Simulation summary

r2SCAN gives Mg2STe in #160 an enthalpy of formation of -1.3 eV/atom.